DFT results

DFT (r2SCAN) gives rhombohedral zinc manganese oxide ZnMnO3 (R3c) a calculated electronic band gap of 1.26 eV.